First-principles data

Cs3WF8 (I-42m)
functional: r²SCAN+U
Cs 5p orbital occupancy per atom: 6.0
occupied Cs 5p band centre relative to the VBM: -7.40 eV
W 5d orbital occupancy per atom: 2.9
occupied W 5d band centre relative to the VBM: -5.14 eV
F 2p orbital occupancy per atom: 5.6
occupied F 2p band centre relative to the VBM: -4.14 eV

potassium hypomanganate (P213, cubic)
functional: r²SCAN+U
Vzz(Mn): 0.164 ×10²¹ V/m²
η of the EFG at Mn: 0.00
Mn quadrupolar coupling magnitude: 1.31 MHz
highest nuclear quadrupole resonance frequency of manganese: 0.392 MHz

Y4RhCu3 (Pmm2, orthorhombic)
functional: r2SCAN meta-GGA
electronic DOS at the Fermi energy: 0.61 per eV per atom

C10H8Br2N2Pb (C2/c, monoclinic)
functional: r²SCAN+rVV10
H–C nearest-neighbor distance: 1.08 Å
N–C nearest-neighbor distance: 1.34 Å
N–Pb nearest-neighbor distance: 2.51 Å
H–Br nearest-neighbor distance: 2.79 Å